[AM05] ZrVN₂ in #123: net magnetic moment = 0.3 μB/atom
[hybrid DFT (HSE06)] LaPt₃Sb(100) surface in #107, 6.2 Å film: density of states within about 0.2 eV of the Fermi level = 0.370 states/eV per atom